Simulation summary

Formula & Symmetry & System & Method & Remark & Result & observed \\
\hline
Si–N bond cleavage in the silicon nitride cluster model Si(NHSiH$_3$)$_3$-NH$_2$ by HF with H$_3$PO$_4$ in aqueous solution & - & with 3 extra water molecules treated explicitly, 1 mol L⁻¹ preassembled etchant, via an associative pathway & ωB97M-V/SMD//B3LYP-D4 & this method missed its lab check; ωB97M-V's Si-N barriers are far below those from measured etch rates & gas-phase electronic term ΔE‡_gas of the Gibbs energy of activation at 25 °C 79.2 kJ/mol; continuum solvation contribution to ΔG‡ at 25 °C 0.4 kJ/mol; ΔZPVE term in ΔG‡ (25 °C) -8.9 kJ/mol; thermal enthalpy component of the free energy barrier at 25 °C 1.1 kJ/mol; -TΔS term in the Gibbs free energy barrier at 25 °C -4.0 kJ/mol & - \\
methylated amorphous SiO$_2$ with 2.8 Si-CH$_3$/nm² and 1.4 OH/nm² (model of SiOCH) & - & reaction O-H* + Ru(EtCp)2 → O-Ru(EtCp)* + EtCpH (Ru(EtCp)2 = bis(ethylcyclopentadienyl)ruthenium) at a full inhibitor layer of (dimethylamino)dimethyl(octyl)silane (bound by SiMe2(nOct)(NMe2) + H* → SiC10H23* + C2H7N; 0.7 per nm²), 1.45 nm² surface unit cell & r2SCAN+rVV10 & not checked against measurements; one patch of a glass that a learned potential made; the slab may have a lower form & E$_{TS}$ relative to the separated reactants 1.70 eV; ΔE‡ (from the adsorbed state) 2.39 eV; change in transition-state energy due to the inhibitor (inhibited − uninhibited, most favorable site on each) 0.52 eV; reaction energy from the separated reactants to the adsorbed products 0.90 eV; ΔE, separated reactants → separated products 2.59 eV & - \\
breakup of the free negative ion WOF⁻ into WF and O⁻ fragments & - & - & ωB97M-V//ωB97X-D3(BJ) & not checked against measurements; a ground state's spin is unsure & dissociation energy D_0 8.09 eV & - \\
amorphous indium gallium zinc oxide (In:Ga:Zn = 3:1:1 in atomic ratio) with interstitial oxygen & - & at a site where it rests at charge 0 as a peroxide ion, with O bonded to In at 2.16 Å, In at 2.26 Å, In at 2.42 Å, and O bonded to In at 2.23 Å, In at 2.30 Å, In at 2.35 Å & r²SCAN & a learned potential made the glass; not checked against measurements, and a related check on crystals missed; the RPA puts such levels lower in energy; one site in one model & transition level (0/−2) below E$_c$ 0.26 eV & - \\
Cu native-oxide surrogate, Cu$_2$O(100) with 5.6 bridging OH per square nanometer & - & HfI4 adsorbed, 1.43 nm² surface unit cell & rev-vdW-DF2//r2SCAN+rVV10 & not checked against measurements; includes a rearrangement of the surface & adsorption energy of the intact molecule, negative when bound -1.57 eV & - \\
cubic molybdenum (Mo) & Im$\bar{3}$m & biaxial tension, ε$_{xx}$ = ε$_{yy}$, σ$_{zz}$ = 0, z ⊥ (100) & r²SCAN & - & strain along the plane normal under 0.8% biaxial strain -0.5 %; strain along the plane normal under 2% biaxial strain -1.2 %; strain along the plane normal under 4% biaxial strain -2.4 %; strain along the plane normal under 6% biaxial strain -3.6 %; strain along the plane normal under 8% biaxial strain -5.1 %; strain along the plane normal under 8.5% biaxial strain -5.8 % & - \\
the aqueous reaction H2O2 + Nb(O)(OH)2(ONb(O)(OH)2) → Nb(O)(OH)3 + Nb(O)(OH)2(OOH) & - & undissociated molecules at 1 mol/L in pure water, no explicit solvent & ωB97M-V/SMD//B3LYP-D4 & checked against only a few measurements & Gibbs free energy change for the reaction at 25 °C 17.2 kJ/mol; reaction electronic energy 26.1 kJ/mol & - \\
hydroxylated m-ZrO$_2$($\bar{1}$11) slab carrying 4.5 bridging OH per nm² & - & reaction Ru(tmm)(CO)3 → Ru(tmm)(CO)2* + CO (Ru(tmm)(CO)3 = tricarbonyl(trimethylenemethane)ruthenium) at a full inhibitor layer of aniline (bound by aniline + OH* → C6H6N* + H2O; 2.3 per nm²), 10 Pa gas pressure, 1.33 nm² cell & transition-state theory on r2SCAN+rVV10 & not checked against measurements; with estimated vibrations & lg(A/s⁻¹) for the forward reaction of the adsorbed reactant, T = 250 °C 12.7; log10(k/s⁻¹) from the adsorbed state at 250 °C -8.8 & - \\
perovskite cell of 8 SrTiO$_3$ units with 4 of its strontium atoms replaced by calcium & - & one quasi-random cell, (001) film at -3% biaxial strain, space group P42mc, pseudocubic axes a ≤ b, single domain at 0 K and fixed strain & LDA & the same calculation in r2SCAN+rVV10 missed its lab check; the perovskite cell's tilts and polarity may come from its cation order; for one orientation of the dopants; the cell is polar, so this may be a frozen ferroelectric's response; omits the quantum motion that keeps real SrTiO3 non-polar & average static dielectric constant 42.5; static dielectric constant ε$_s$ normal to the film plane 32.6; static dielectric constant along a 47.4; static permittivity ε$_b$ 47.4; static ε$_r$ along c 32.6 & - \\
initially bare Ag(111), after adsorbing 10.4 Cl per nm² & - & removal of one surface atom as Ag(g), 0.86 nm² cell & rev-vdW-DF2//r2SCAN+rVV10 & not checked against measurements; a rebuilt layer, which a real surface needn't reach; an upper bound & ΔE$_{removal}$ at the most favorable site found, with any ligands drawn from the surface 2.90 eV & - \\
silicon (100)-(2×1) with a single chlorine on each dimer atom & - & etch step (*Si)2(*SiCl)Si• + IF5(g) → (*Si)2(*SiCl)SiF + IF4(g) (the dangling bond taking F from IF5), surface unit cell of 1.18 nm² & HSE06-D3(BJ)//r2SCAN+rVV10 with a ωB97M-V cluster correction & not checked against measurements; its electronic state is in doubt & reaction energy with products still adsorbed, relative to the separated reactants -2.18 eV; desorption energy of the volatile product 0.36 eV & - \\
β-Si$_3$N$_4$ (0001) with surface densities of 6.0 nm⁻² for NH$_2$ and 6.0 nm⁻² for NH & - & surface N atom (bonded to 2 Si, and to Hf of the adsorbate; 1.4 Å below the adsorbate-free surface's top heavy atom) beside the adsorbed product of the step Hf-N-H* + Ti(NMe2)4 → Hf-N-Ti(NMe2)3* + HNMe2 (earlier: HfCl4 binds at N-H and loses Cl as HCl, then NH3 replaces the grafted group's Cl with NH2, releasing HCl (three times)), coverage 0.67 × 10¹⁴ cm⁻² & PBEsol ΔSCF on r2SCAN+rVV10 geometries & its lab check passed, but had no case like this; the product may have lower forms & binding energy E$_b$ of the nitrogen 1s level with respect to the vacuum level of the surface without adsorbates (calibrated to one measured line) 399.70 eV; N 1s chemical shift referenced to the substrate's own N 1s line -0.85 eV & - \\
the reaction CHNC* → CH* + CN* on Ru(10-11) & - & - & r2SCAN+rVV10//rev-vdW-DF2 & not checked against measurements & Δ$_r$E for separately adsorbed species -1.68 eV & - \\
MeSH adsorbed on bare RuO2(110) & - & coverage 0.85 per nm², reacted: split into CH3S (on Ru) and H (on O), 1 S-H bond opened & r2SCAN+rVV10 & this method missed its lab check; the slab's magnetism is unchecked; the slab's magnetism is probably much exaggerated; other products may be lower & E$_{ads}$ for reactive adsorption from the gas phase (negative if exothermic) -2.34 eV & - \\
hexagonal palladium silicide (Pd$_2$Si) & P$\bar{6}$2m & (0001) slab, outer planes as cut: Pd3Si2/Pd3Si/Pd3Si2/Pd3Si at depths of 0.0/1.7/3.5/5.2 Å & r2SCAN+rVV10//rev-vdW-DF2 & not checked against measurements & WF 4.52 eV & Pd2Si (P-62m): work function 5.1 eV \\
CH$_3$C(O)CHC(CH)O* → CH$_3$C(O)CHC(C)O* + H* on the Si-terminated CoSi$_2$(111) surface & - & - & rev-vdW-DF2 & the surface itself rearranges & d(C–H) at the transition state for the bond being cleaved 1.49 Å; TS imaginary mode frequency with a frozen slab (absolute value) 799 cm^-1; net adsorbate charge at the transition state from Bader analysis -2.27 e; zero-point vibrational energy correction to the forward reaction barrier -0.14 eV & - \\
otherwise clean GaN(10-10) & - & reaction OH* → O* + H* (decomposition of an adsorbed fragment; the group's H moves to a surface N atom that is three or more bonds from its site, and its O atom bonds to a surface Ga atom that is two bonds from its site) at two bonded surface atoms (Ga-OH and N-H), 1.32 nm² cell & transition-state theory on rev-vdW-DF2//r2SCAN+rVV10 & r2SCAN+rVV10 missed its lab check on barriers & log10 of k in 1/s for the activated step at a temperature of 700 °C 5.6; log10 of k in 1/s for the activated step at a temperature of 900 °C 6.8; log10 of k in 1/s for the activated step at a temperature of 1100 °C 7.5 & - \\
the (212) twin boundary in rutile TiO2 & - & - & r²SCAN & not checked against measurements; may depend on the cell's size & GBE (grain boundary energy) 0.836 J/m²; interfacial excess volume per unit area 0.03 Å & - \\
AlN(0001) with θ(NH$_2$) = 0.75 and θ(NH$_3$) = 0.25 per top-layer Al atom & - & HfI4 adsorbed, 10 Pa gas pressure, 1.00 nm² cell & transition-state theory on r2SCAN+rVV10 & not checked against measurements; the polar slab has an unscreened field & log10 of the equilibrium fractional coverage of the molecular (non-dissociated) precursor state at 250 °C, ignoring its reactions -0.5 & - \\
one Pb atom on unsupported monolayer h-BN with a four-atom pore (one N and its three neighbours missing) & - & - & HSE06+rVV10 on r2SCAN+rVV10 geometries & the same calculation in r2SCAN+rVV10 missed its lab check & E$_{ads}$ at the most favorable site, referenced to the isolated atom, positive for binding 6.23 eV; transition-state energy for penetration relative to the free atom -6.17 eV; energy of the most strongly bound site measured from the adatom state on the pristine sheet -5.72 eV; energy difference between the penetration transition state and an adatom on the pristine sheet, positive if the transition state is higher -5.67 eV & - \\
dissociation of FNO into NF and O in the gas phase & - & - & r2SCAN-D4//ωB97X-D3(BJ) & not checked against measurements & bond strength (BDE, 0 K) 5.75 eV & - \\
C54 TiSi$_2$ with As substituted on Si sites at the (113) twin boundary & - & replacing Si at 3.5 Å from the GB plane, one solute per 0.72 nm² of boundary, axes chosen so that a < b < c & r²SCAN & not checked against measurements & impurity segregation energy with respect to a substitutional lattice site in bulk TiSi$_2$ (negative if bound) 0.09 eV & - \\
Ta,N-codoped polar orthorhombic ZrO$_2$ (Pca2₁) with Ta on 6.25% of cation sites and N on 3.12% of anion sites & - & stress-free, Zr$_{30}$Ta$_2$O$_{62}$N$_2$ SQS supercell, one configuration & HSE06 & not checked against measurements & a 5.265 Å; b-axis lattice constant 5.046 Å; unit-cell dimension along the c axis 5.078 Å & - \\
substrate-free alpha-Al$_2$O$_3$ film (R$\bar{3}$c corundum) with (01$\bar{1}$2) orientation and 10 layers of cations & - & Miller indices referred to a 4.8 × 4.8 × 13.0 Å cell, clean surface & one-shot HSE06 on r2SCAN+rVV10 orbitals and geometries & not checked against measurements & surface energy per unit area (mean of both faces) 1.80 J/m²; energy relative to the bulk α (corundum, R-3c) phase 273.2 meV per cation & - \\
reaction CH3CH2CH* → CH3CH2C* + H* on Si-terminated ZrSi2(021) (axes c < a < b) & - & - & harmonic transition-state theory on r2SCAN+rVV10//rev-vdW-DF2 & the same calculation in rev-vdW-DF2 missed its lab check on barriers & log10 k$_{fwd}$ (s⁻¹) at 200 °C 5.3; log10 k$_{fwd}$ (s⁻¹) at 300 °C 6.6; log10 k$_{fwd}$ (s⁻¹) at 400 °C 7.5; log10 k$_b$ (s⁻¹ per site, unit coverages) at 300 °C 2.6 & - \\
Mg_Ni in NiSi$_2$(111) (Si-terminated, site depth 0.7 Å) & - & Mg shifts off the site during geometry optimization & r2SCAN+rVV10 on rescaled rev-vdW-DF2 geometries & the same calculation in rev-vdW-DF2 missed its lab check on pure metals; reference state: metastable, as a structure with a displaced host atom lies lower & solute segregation energy (zero at the corresponding site 3.8 Å deep, negative where this site is more stable) -2.58 eV & - \\
periclase (magnesia) & - & In diffusing interstitially, path: the lowest for long-range travel, charge +1 & r²SCAN & not checked against measurements & migration barrier 1.21 eV & - \\
clean (111) facet of Cu & - & reaction AlH3(NMe3) → AlH3* + NMe3* (AlH3(NMe3) = trihydrido(trimethylamine)aluminium), 0.88 nm² surface unit cell & optB88-vdW//r2SCAN+rVV10 & r2SCAN+rVV10 missed its lab check on barriers; the saddle may be that of another motion & ΔE‡ (from the adsorbed state) 0.69 eV; E$_{TS}$ relative to the separated reactants -0.73 eV & - \\
a-InGaZnO$_4$ obtained at a quenching rate of 270 K ps⁻¹ & - & O atom (bonded to 2 Ga and 1 Zn; 3.63 Å from the defect) at an O vacancy holding one H (charge -1; as H on metal; the missing O was bonded to 2 In, 1 Ga and 1 Zn; nearest metals In at 1.9 Å, Ga at 1.9 Å, Zn at 2.0 Å, In at 2.7 Å and Ga at 3.6 Å) & r²SCAN & such values missed their lab check; a learned potential made the glass; it may ionize in a larger cell; metals trap two of the electrons, and in HSE06 such forms are almost never as stable as charge +1 & C_Q (e²qQ/h) of ¹⁷O 4.71 MHz; quadrupole asymmetry parameter η 0.45 & - \\
IrAl(001)/BaTiO$_3$(001)/IrAl(001) capacitor (P4mm film, Ir-terminated electrodes) under short-circuit boundary conditions & - & t$_{FE}$ = 17 cation layers, BaO-terminated, IrAl (CsCl type) strained to the FE lattice, sharp interfaces, single domain & r2SCAN+rVV10 & not checked against measurements & minimum in-plane principal strain applied to the electrode to match the film (positive for tension) -6.2 %; upper principal value of the electrode's lattice-mismatch strain when fitted to the film (positive if stretched) -6.2 % & - \\
the first transition state in the aqueous cleavage of the W-O bond of WO2(OH)-OWO2OH (a cluster model of WO3) by HO2⁻ (keeping its O-O bond) & - & 3 further explicit waters, etchant at 1 mol/L, a path on which the metal first binds the new group; at this point: W-O forms & ωB97M-V/SMD//B3LYP-D4 & the vibrations don't confirm a saddle & Wiberg bond index of the W–O bond to the leaving group 0.84; IAO charge on the central W atom 2.12 e; IAO partial charge of the leaving oxygen atom -0.84 e & - \\
surface dissociation step AlFI* + * → AlI* + F* on Al/Ir-terminated IrAl(110) & - & - & harmonic transition-state theory on RPBE//rev-vdW-DF2 & - & log10 k$_{fwd}$ (s⁻¹) at 200 °C 1.5; log10 k$_{fwd}$ (s⁻¹) at 300 °C 3.4; log10 k$_{fwd}$ (s⁻¹) at 400 °C 4.7; log10 k$_b$ (s⁻¹ per site, unit coverages) at 300 °C 9.2 & - \\